Calculated properties

rhombohedral CuLi (space group R-3m) was studied in PBE+D3, where its average volume per atom equals 11.8 Å³/atom.
rhombohedral Zn5S3Se2 (space group R3m) was studied in PBE+D3(BJ) (remark: doubtful: it includes the strain energy of another functional's geometry), where its formation enthalpy equals -0.68 eV atom⁻¹.
Within r2SCAN meta-GGA, tetragonal Th2AsO2I (space group P4mm) is found to have an average volume per atom of 22.9 Å³/atom.
Within rSCAN, SiTeO4 (space group Cmmm) is found to have a direction-averaged hole mass m_h (harmonic mean) of 0.496 m_e.